AlH3(N(CH3)3) on the Al/Ir-terminated IrAl(110) surface / rev-vdW-DF2 / shortest Al–Ir bond length between adsorbate and surface: 2.51 angstrom / nearest-neighbor distance from adsorbate Al to surface Al: 2.91 angstrom / shortest H–Ir bond length between adsorbate and surface: 1.65 angstrom / adsorbate Al–N bond length: 2.08 angstrom / adsorbate C–N bond length: 1.49 angstrom / longest aluminum-hydrogen bond length in the adsorbate: 2.01 angstrom